At the r2SCAN+U+rVV10 level, NiKBr3 (space group Pnma, no. 62) shows an energy above hull of 4 meV/atom and a density of 4.32 g/cm³. According to r2SCAN, Ni4Nb (space group Imma, no. 74) has a nearest neighbours (Ni–Ni) of 2.34 Å and a nearest neighbours (Nb–Ni) of 2.53 Å.